Simulation summary

Task: estimate the r2SCAN+rVV10 result for one He atom in non-crystalline LaAlO3 (at one cell's bottleneck, in a ring of 1 Al, 3 La and 4 O atoms, centred 1.21 Å from the nearest atom of the undisturbed glass, closest contact He to O 2.15 Å, at the transition state) (remark: a learned potential made the glass; bonds of the glass change; the top is approximate, as no saddle converged).
Answer: He Bader charge -0.04 e, max. glass-atom displacement 1.24 Å, deformation energy of the glass 0.44 eV and residual strain energy after gas removal 0.04 eV

Task: estimate the harmonic transition-state theory on RPBE//rev-vdW-DF2 result for the reaction Rh(CH3C(O)CHC(CH2)O)* → Rh* + CH3C(O)CHC(CH2)O* on Rh(100) (remark: the barrier may be too low, as DFT didn't follow the whole path; an earlier saddle may be higher).
Answer: log10(k1/s⁻¹), forward step, T = 200 °C 1.2, log10(k1/s⁻¹), forward step, T = 300 °C 3.2, log10(k1/s⁻¹), forward step, T = 400 °C 4.6 and log10 of the site-normalized backward rate constant in s⁻¹ at unit coverages, 300 °C 5.5

Task: estimate the DFT (r2SCAN) result for an O atom (bonded to 2 In and 2 Zn; 2.48 Å from the defect) at interstitial H (charge -1; as a hydroxyl; nearest metals Zn at 2.2 Å, In at 2.5 Å, Zn at 2.5 Å, Zn at 2.6 Å and Zn at 2.7 Å) in indium zinc oxide (amorphous, 1 In per 2 Zn) (remark: such values missed their lab check; a learned potential made the glass; it may ionize in a larger cell; metals trap two of the electrons, and in HSE06 such forms are almost never as stable as charge +1; includes a lasting rearrangement of the glass).
Answer: ¹⁷O quadrupolar coupling constant C_Q 2.97 MHz and quadrupolar asymmetry parameter ηQ 0.37

Task: estimate the DFT (PBEsol) result for a 5-atom Zn cluster on the hydroxylated m-HfO2 (-111) surface, with terminal and bridging OH coverages of 2.3 and 2.3 nm⁻² (unreacted with the surface) (remark: the same calculation in r2SCAN+rVV10 missed its lab check; the flat form isn't level).
Answer: energy difference between heaped or upright and flat-lying structures (former minus latter) -0.71 eV

Task: estimate the hybrid DFT (HSE06) result for Zn on Ga's site in beta-Ga2O3 (space group C2/m) (on the Ga site with 4 O neighbours at a mean 1.84 Å, net spin 1 μB at charge 0 and 0 μB at charge -1, in a metastable form at charge -1) (remark: such values missed their lab check).
Answer: PL band width W(0 K) for electron capture by the 0 state 0.57 eV

Q: What does r2SCAN-D4//ωB97X-D3(BJ) give for the gas-phase reaction MoH2Cp2 + SiH(OSiH3)3 → MoH(Si(OSiH3)3)Cp2 + H2 (second reactant: a molecular model of a hydride; surface modeled: silica) (remark: not checked against measurements)?
A: The reaction enthalpy ΔHr (298 K) is -42.1 kJ/mol.

Q: What does r2SCAN-D4//ωB97X-D3(BJ) give for the reaction of PtF6 with HBr to form PtBrF5 and HF in the gas phase (remark: the same calculation in ωB97M-V missed its lab check on activation energies; strong spin-orbit coupling is left out)?
A: The ΔHTS (T = 298 K, triplet, step 2/2, rel. to separated reactants) is -8.4 kJ/mol.

Q: What does hybrid DFT (HSE06) give for Si-site B complexed with H in the vicinity of the interface between SiO2 and basal-plane 4H-SiC (3.7 Å into the 4H-SiC from interface 1, the Si face, (0001), of 4H-SiC against SiO2) (remark: one site in one model; shallow levels aren't counted)?
A: The thermodynamically stable charge state over the entire 4H-SiC band gap is 0.00 e.

Q: What does optB88-vdW//rev-vdW-DF2 give for the reaction CH3CH2I* → C2H5* + I* on Ru(0001) precovered with 9.8 O per nm² (1.02 nm² cell) (remark: the same calculation in rev-vdW-DF2 missed its lab check on clean surfaces' barriers; the layer rearranges into a higher form than its reference, and a lower one may exist; a structure isn't fully relaxed)?
A: The Ea,rev (from separately adsorbed products) is 1.16 eV.

Task: estimate the rev-vdW-DF2//r2SCAN+rVV10 result for the removal of one surface atom as GeH2(g) on H-covered buckled-dimer Si0.5Ge0.5(100)-p(2×2) (9.8 H per nm², starting from the bare surface) (1.23 nm² cell) (remark: not checked against measurements; a rebuilt layer, which a real surface needn't reach; an upper bound; one random arrangement of the alloy).
Answer: E_removal (easiest site found, any ligands from the surface) 3.35 eV

Task: estimate the result of a mean-field microkinetic model on RPBE//rev-vdW-DF2 (worse than guessing on published processes) for thermal ALD of RuSi on Ru/Si-terminated CsCl-type RuSi(110) from RuCp2, then SiCl4, then H2 (doses: 10 Pa for 2 s then 100 Pa for 10 s then 100 Pa for 10 s, with 5 s purges) (remark: this model missed its lab check; growth from the precursor alone may be false; the model has no sink for the precursor's carbon, so any that stays limits growth; no growth of RuSi; that may be false, as this functional puts deposition too far uphill).
Answer: net Ru growth per cycle at 100 °C 0.00 atoms/nm², net Si growth per cycle at 100 °C 0.00 atoms/nm², net Ru growth per cycle at 200 °C 0.00 atoms/nm², net Si growth per cycle at 200 °C 0.00 atoms/nm², net Ru growth per cycle at 300 °C 0.00 atoms/nm² and net Si growth per cycle at 300 °C 0.00 atoms/nm²

Q: What does r2SCAN on r2SCAN+rVV10 geometries give for intact adsorbed SiH3 on pristine C54 TiSi2(001) (coverage 0.64 per nm²) (remark: the thin slab distorts; the surface is metastable, as it has a lower form)?
A: The WF after adsorption is 3.94 eV.

Q: What does r2SCAN with a full core hole give for an O atom (neighbours Ga at 1.87 Å (which has 4 O), Zn at 1.93 Å (4 O), Zn at 2.00 Å (5 O), Zn at 2.01 Å (4 O)) in amorphous Ga-Zn oxide (Ga:Zn = 1:2) (defect-free, quenched sample 2, 1 eV broadening, energy scale calibrated to ZnO's measured peak) (remark: such values missed their lab check; a learned potential made the glass)?
A: The oxygen K-edge XAS onset (0.25 Mb cross-section threshold) is 532.97 eV, the centroid energy of the O K-edge absorption spectrum between 528 and 548 eV is 538.86 eV, the position of the 1st of 2 absorption peaks at the O K edge is 534.8 eV and the O K-edge absorption peak energy (2nd of 2 peaks) is 537.5 eV.

Q: What does one-shot HSE06 on r2SCAN+rVV10 orbitals and geometries give for an unsupported (011) nanosheet comprising 7 cationic layers of orthorhombic Pbcn-ZrO2 (indexed on a 5.0 × 5.6 × 5.2 Å cell, bare) (remark: not checked against measurements; the Pbcn crystal isn't quite a minimum; it may have no barrier to the lower form; only metastable; the k-mesh can miss a band edge)?
A: The mean electron affinity χ of the two faces, referenced to the bulk conduction band minimum is 0.86 eV.

Task: estimate the HSE06 on r2SCAN geometries result for a Ga atom (bonded to 4 O; 3.34 Å from the defect) (the higher in coupling of 2 such) at an O vacancy (charge +2; the missing O was bonded to 2 In and 1 Ga; nearest metals In at 2.3 Å, In at 2.3 Å, Ga at 3.2 Å, Ga at 3.3 Å and Ga at 3.3 Å) in non-crystalline In–Ga–Zn oxide with [In]:[Ga]:[Zn] = 1:1:2 (remark: such values missed their lab check; a learned potential made the glass; includes a lasting rearrangement of the glass).
Answer: C_Q(⁷¹Ga) 13.3 MHz

Task: estimate the PBEsol ΔSCF on r2SCAN+rVV10 geometries result for a Mo atom (in ClMoO2; bonded to 2 O and Cl, and to N of the surface) of the adsorbed product of the step N-H* + MoO2Cl2 → N-MoO2Cl* + HCl on θ-TaN(0001), with a full layer of NH in the places of the next N (coverage 1.12 per nm²) (remark: not checked against measurements; an idealized termination; the program warned about the relaxation's electronic state; the slab is probably too thin, so it may be 0.4 eV off; the product may have lower forms; less sure for a transition metal in a compound).
Answer: EB(Mo 3d5/2) + Φ(adsorbate-free surface) − EB(Mo 3d5/2, Mo bonded to 2 O and 2 Cl in MoO2Cl2 gas) -6.24 eV